Formula  Symmetry  System  Theory  Remark  Result  experiment
Cd3SSe2 (010) surface  Cc  thickness t = 12.7 Å  DFT (r2SCAN)  -  surface energy γ 0.4 J m⁻²  -
CoIr  P-6m2  -  DFT (r2SCAN)  -  total magnetic moment per atom 1.3 μB per atom  -
Al5NP4  I-4  neutral P-on-Al antisite (next to 4 P), 30-atom cell, from the pure elements  SevenNet-0+D3(BJ) (machine-learned potential)  -  formation energy 1.5 eV  -
Al3AgMn2 (101) surface  P4/mmm  thickness t = 10.7 Å  DFT (PBEsol)  -  DOS near E_F (about ±0.2 eV) 0.572 states/eV per atom; spin polarisation in the vicinity of the Fermi level -20.18 %; largest atomic spin magnetic moment 3.191 μ_B  -
Nb2PdS6  C2/m  Mo_Nb center, 1 in every 6 substituted  TM  doubtful: it includes the strain energy of another functional's geometry  substitutional energy 1.5 eV  -
CdGeN2  I-42d  (110) surface, 5.2 Å film  DFT (r2SCAN)  -  surface energy γ 1.6 J m⁻²  -
HfTaV2S8  P2/m  sheet, 1 layer  r²SCAN+D3(BJ)  -  enthalpy of formation -1.2 eV per atom  -
Cu2AgPS4  Pmn21  Ni_Ag center, 1 in every 4 substituted  r²SCAN+rVV10  -  total magnetic moment per cell 1 μ_B; largest atomic spin magnetic moment 0.846 μ_B  -
wurtzite MgSe  P63mc  Sb_Mg center, 1 in every 24 substituted  TASK  -  calculated maximum bandgap in the neighbourhood of the Fermi energy 1.336 eV; calculated energy gap between occupied and unoccupied states 1.336 eV  undoped MgSe (zincblende, F-43m): band gap = 4.0 eV
MgSiO3 ilmenite  -  Ga_Si center, 1 in every 8 substituted  PBE0  -  calculated maximum bandgap in the neighbourhood of the Fermi energy 7.218 eV; calculated energy gap between occupied and unoccupied states 0.000 eV; total magnetic moment per cell 1 μ_B; largest atomic spin magnetic moment 0.126 μ_B  undoped MgSiO3 (enstatite, Pbca): band gap = 8.8 eV (300 K, normal-incidence specular reflectance)
Al2WTi4C3  R3m  Vac_W× center, 40 atoms/cell  DFT (r2SCAN)  -  mean outward displacement of first-shell atoms from the defect site -0.006 Å; maximum host-atom displacement Δr_max 0.074 Å  -
Nb5S4  I4/m  (101) surface, 6.2 Å film  DFT (PBEsol)  -  surface energy γ 1.7 J m⁻²  -
ScY4La4 (001) surface  I4/mmm  thickness t = 10.1 Å  hybrid DFT (HSE06)  -  DOS near E_F (about ±0.2 eV) 1.288 states/eV per atom  -
Hf2CoSn  P21/m  -  DFT (PBEsol)  -  cell volume per atom 19 Å³/atom  -
B19′ TiNi (001) surface  -  thickness t = 9.3 Å  hybrid DFT (HSE06)  -  calculated band-gap energy 0.0 eV  bulk TiNi (martensite, P21/m): band gap = 0 eV (metallic, no gap)
ZnAu5Sr  I-4m2  -  r²SCAN-L  -  calculated band-gap energy 0.0 eV  -